compound, space group, functional, result
RhSF, P3m1, r²SCAN+rVV10, one-dimensional rms displacement of Rh atoms at 0 K 0.034 Å; one-dimensional rms displacement of S atoms at 0 K 0.044 Å; one-dimensional rms displacement of F atoms at 0 K 0.062 Å
AgIn3As2Se2, P-4m2, r²SCAN+rVV10, one-dimensional rms displacement of Ag atoms at 0 K 0.059 Å; one-dimensional rms displacement of In atoms at 0 K 0.043 Å; one-dimensional rms displacement of As atoms at 0 K 0.043 Å; one-dimensional rms displacement of Se atoms at 0 K 0.047 Å
CaYP7O20, C2/c, r²SCAN, one-dimensional rms displacement of Ca atoms at 0 K 0.049 Å; one-dimensional rms displacement of Y atoms at 0 K 0.038 Å; one-dimensional rms displacement of P atoms at 0 K 0.045 Å; one-dimensional rms displacement of O atoms at 0 K 0.068 Å
MgFeTi4O10, Amm2, r²SCAN+U, one-dimensional rms displacement of Mg atoms at 0 K 0.050 Å; one-dimensional rms displacement of Fe atoms at 0 K 0.042 Å; one-dimensional rms displacement of Ti atoms at 0 K 0.039 Å; one-dimensional rms displacement of O atoms at 0 K 0.056 Å
TaW7, P4/mmm, r²SCAN, one-dimensional rms displacement of Ta atoms at 0 K 0.025 Å; one-dimensional rms displacement of W atoms at 0 K 0.025 Å
Co3MnO8, P63mc, r²SCAN+U, one-dimensional rms displacement of Co atoms at 0 K 0.033 Å; one-dimensional rms displacement of Mn atoms at 0 K 0.035 Å; one-dimensional rms displacement of O atoms at 0 K 0.049 Å
Sr5Sb3, P63/mcm, r²SCAN+rVV10, one-dimensional rms displacement of Sr atoms at 0 K 0.049 Å; one-dimensional rms displacement of Sb atoms at 0 K 0.041 Å
Be3Mn4Si3O12S, P-43n, r²SCAN+U, one-dimensional rms displacement of Be atoms at 0 K 0.058 Å; one-dimensional rms displacement of Mn atoms at 0 K 0.045 Å; one-dimensional rms displacement of Si atoms at 0 K 0.041 Å; one-dimensional rms displacement of O atoms at 0 K 0.055 Å; one-dimensional rms displacement of S atoms at 0 K 0.051 Å
indium vanadate, Pnc2, r²SCAN, one-dimensional rms displacement of In atoms at 0 K 0.033 Å; one-dimensional rms displacement of V atoms at 0 K 0.038 Å; one-dimensional rms displacement of O atoms at 0 K 0.056 Å
Cs6OCl4, R-3c, r²SCAN+rVV10, one-dimensional rms displacement of Cs atoms at 0 K 0.051 Å; one-dimensional rms displacement of O atoms at 0 K 0.074 Å; one-dimensional rms displacement of Cl atoms at 0 K 0.072 Å
Co4SnS8, F-43m, r²SCAN, one-dimensional rms displacement of Co atoms at 0 K 0.038 Å; one-dimensional rms displacement of Sn atoms at 0 K 0.035 Å; one-dimensional rms displacement of S atoms at 0 K 0.047 Å
SrZrWO6, P-31c, r²SCAN, one-dimensional rms displacement of Sr atoms at 0 K 0.043 Å; one-dimensional rms displacement of Zr atoms at 0 K 0.039 Å; one-dimensional rms displacement of W atoms at 0 K 0.031 Å; one-dimensional rms displacement of O atoms at 0 K 0.058 Å
D019 MoCo3, -, r²SCAN, one-dimensional rms displacement of Mo atoms at 0 K 0.032 Å; one-dimensional rms displacement of Co atoms at 0 K 0.038 Å
Ba4Fe2WMoO12, C2, r²SCAN+U, one-dimensional rms displacement of Ba atoms at 0 K 0.036 Å; one-dimensional rms displacement of Fe atoms at 0 K 0.041 Å; one-dimensional rms displacement of W atoms at 0 K 0.026 Å; one-dimensional rms displacement of Mo atoms at 0 K 0.031 Å; one-dimensional rms displacement of O atoms at 0 K 0.059 Å
MgSn3Te4, P4/mmm, r²SCAN+rVV10, one-dimensional rms displacement of Mg atoms at 0 K 0.079 Å; one-dimensional rms displacement of Sn atoms at 0 K 0.046 Å; one-dimensional rms displacement of Te atoms at 0 K 0.042 Å
CaPtF6, P-31c, r²SCAN, one-dimensional rms displacement of Ca atoms at 0 K 0.052 Å; one-dimensional rms displacement of Pt atoms at 0 K 0.033 Å; one-dimensional rms displacement of F atoms at 0 K 0.069 Å
SrCaZnSb2, Cmc21, r²SCAN+rVV10, one-dimensional rms displacement of Sr atoms at 0 K 0.048 Å; one-dimensional rms displacement of Ca atoms at 0 K 0.052 Å; one-dimensional rms displacement of Zn atoms at 0 K 0.050 Å; one-dimensional rms displacement of Sb atoms at 0 K 0.039 Å
DySCl, P21/c, r²SCAN, one-dimensional rms displacement of Dy atoms at 0 K 0.034 Å; one-dimensional rms displacement of S atoms at 0 K 0.050 Å; one-dimensional rms displacement of Cl atoms at 0 K 0.060 Å
CsBeCl3, C2/m, r²SCAN+rVV10, one-dimensional rms displacement of Cs atoms at 0 K 0.051 Å; one-dimensional rms displacement of Be atoms at 0 K 0.074 Å; one-dimensional rms displacement of Cl atoms at 0 K 0.066 Å
Nb2NiRuSn2, I-42d, r²SCAN, one-dimensional rms displacement of Nb atoms at 0 K 0.034 Å; one-dimensional rms displacement of Ni atoms at 0 K 0.039 Å; one-dimensional rms displacement of Ru atoms at 0 K 0.032 Å; one-dimensional rms displacement of Sn atoms at 0 K 0.033 Å
Sr2Ni(SeO3)2Cl2, P21/c, r²SCAN+U, one-dimensional rms displacement of Sr atoms at 0 K 0.045 Å; one-dimensional rms displacement of Ni atoms at 0 K 0.043 Å; one-dimensional rms displacement of Se atoms at 0 K 0.039 Å; one-dimensional rms displacement of Cl atoms at 0 K 0.060 Å; one-dimensional rms displacement of O atoms at 0 K 0.063 Å
Ba5(BO3)3(CN), C2221, r²SCAN, one-dimensional rms displacement of Ba atoms at 0 K 0.039 Å; one-dimensional rms displacement of B atoms at 0 K 0.056 Å; one-dimensional rms displacement of C atoms at 0 K 0.087 Å; one-dimensional rms displacement of O atoms at 0 K 0.066 Å; one-dimensional rms displacement of N atoms at 0 K 0.090 Å
monoclinic titanium monoxide, C2/m, r²SCAN+U, one-dimensional rms displacement of Ti atoms at 0 K 0.039 Å; one-dimensional rms displacement of O atoms at 0 K 0.052 Å
K2Mn3Te4, Ibam, r²SCAN+rVV10, one-dimensional rms displacement of K atoms at 0 K 0.073 Å; one-dimensional rms displacement of Mn atoms at 0 K 0.052 Å; one-dimensional rms displacement of Te atoms at 0 K 0.045 Å